Computed values

formula  symmetry  case  method  remark  result
Mg3CdTe4  P-43m  Al_{Mg}, alloy with ordered site occupancies  r2SCAN+rVV10  -  no. of unpaired electrons for defect charge +1 0.0; no. of unpaired electrons for defect charge 0 1; no. of unpaired electrons for defect charge -1 0.0
GaAs  -  Au_{i}, q = +1, no scattering by free electrons or holes  r2SCAN + T-matrix and Boltzmann transport  this method missed its lab check on dopants that give free carriers; the defect's scattering is probably a little low  phonon thermal conductivity at room temperature and a defect density of 1 × 10¹⁷ cm⁻³ 42.3 W/(m K); lattice thermal conductivity κ_L (300 K, 1e18 defects/cm³) 40.6 W/(m K); lattice thermal conductivity (LTC) with 1 × 10^19 defects/cm^3 at room temperature 33.0 W/(m K); κ_L at room temperature with 1 × 10²⁰ defects/cm³ 17.0 W/(m K); lattice thermal conductivity at room temperature for a defect concentration of 1 × 10²¹ cm⁻³ 5.73 W/(m K)